DFT results

- tetragonal Cu₂ZnGeTe₄ [I4̄2m], +1.5% uniaxial strain along [100], other dimensions held: HISS calculated smallest direct gap 0.877 eV, energy relative to the unstrained cell 1.459 meV/atom, uniaxial stress, positive in tension 1.170 GPa
- monoclinic ordered Mg₀.₅Hg₀.₅Se [Cm]: DFT-LDA formation energy -0.75 eV/atom
- tetragonal NbIrCo₂ [P4/mmm], +0.8% biaxial strain in the (110) plane: r²SCAN volume 13.0 Å³/atom
- ZnIn6SiN8 [P-42m]: r2SCAN+D3(BJ)-ATM calculated band gap 0.23 eV
- orthorhombic Si₂CGe [Fmm2], -2.4% uniaxial strain along [001], other dimensions held: r2SCAN+D3(BJ) density of states within about 0.2 eV of the Fermi level 0.028 states/eV per atom
- orthorhombic TiMoGe₂Si₂ [Amm2], +2% uniaxial strain along [001], other dimensions held: r²SCAN lowest optical phonon at the zone centre (negative if imaginary) 134.8 cm⁻¹
- LiLa2AgO2Se2 [P-4m2]: GGA-PBEsol elastic constant C13 47.65 GPa, elastic constant C33 88.15 GPa, elastic constant C44 34.30 GPa, Poisson's ratio (Hill average) 0.275, longitudinal speed of sound in a polycrystal 4.353 km/s, transverse speed of sound in a polycrystal 2.427 km/s
- KLiZrF6 [P312]: DFT-LDA volume 14.8 Å³/atom